Computed values

formula & symmetry & system & functional & result \\
\hline
HfZr$_5$N$_5$ & C2/m, No. 12 & dilute-limit Si incorporation & DFT (r2SCAN) & solution energy of Si 1.54 eV; silicon solution energy E$_{sol}$ at saturation 3.67 eV; volume change per Si solute atom 15.6 Å3 \\
Zr$_5$BN$_4$ & I4/m, No. 87 & dilute-limit Si incorporation & DFT (r2SCAN) & solution energy of Si 1.60 eV; silicon solution energy E$_{sol}$ at saturation 3.51 eV; volume change per Si solute atom 9.3 Å3 \\
Co$_{10}$GaB$_3$ & Fm-3m, No. 225 & dilute-limit Si incorporation & DFT (r2SCAN) & solution energy of Si -1.01 eV; silicon solution energy E$_{sol}$ at saturation -0.02 eV; volume change per Si solute atom -3.1 Å3 \\
FeCo$_2$B & Pnma, No. 62 & dilute-limit Si incorporation & DFT (r2SCAN) & solution energy of Si -0.08 eV; silicon solution energy E$_{sol}$ at saturation 1.14 eV; volume change per Si solute atom -1.0 Å3 \\
B19 MoIr & - & dilute-limit Si incorporation & DFT (r2SCAN) & solution energy of Si -0.60 eV; silicon solution energy E$_{sol}$ at saturation 0.52 eV; volume change per Si solute atom -1.1 Å3 \\
Hf$_3$Co & Cmcm, No. 63 & dilute-limit Si incorporation & DFT (r2SCAN) & solution energy of Si -1.43 eV; silicon solution energy E$_{sol}$ at saturation 0.94 eV; volume change per Si solute atom 4.1 Å3 \\
NbGe & P2$_1$3, No. 198 & dilute-limit Si incorporation & DFT (r2SCAN) & solution energy of Si -0.21 eV; silicon solution energy E$_{sol}$ at saturation 0.44 eV; volume change per Si solute atom -1.9 Å3 \\
platinum digermanide & Pnnm, No. 58 & dilute-limit Si incorporation & DFT (r2SCAN) & solution energy of Si -0.12 eV; silicon solution energy E$_{sol}$ at saturation 0.24 eV; volume change per Si solute atom -2.3 Å3; binding energy E$_b$ of the Si–vacancy pair -0.04 eV \\
Ru$_7$B$_3$ & P6$_3$mc, No. 186 & dilute-limit Si incorporation & DFT (r2SCAN) & solution energy of Si -0.53 eV; silicon solution energy E$_{sol}$ at saturation 0.79 eV; volume change per Si solute atom -1.8 Å3 \\
V8C7 & P4332 & dilute Si solute & DFT (r2SCAN) & solution energy of Si 2.41 eV; silicon solution energy E$_{sol}$ at saturation 3.01 eV; volume change per Si solute atom -0.6 Å3 \\
Hf$_2$Nb$_2$Rh & I4/mmm, No. 139 & dilute-limit Si incorporation & DFT (r2SCAN) & solution energy of Si -1.01 eV; silicon solution energy E$_{sol}$ at saturation 1.36 eV; volume change per Si solute atom 1.7 Å3 \\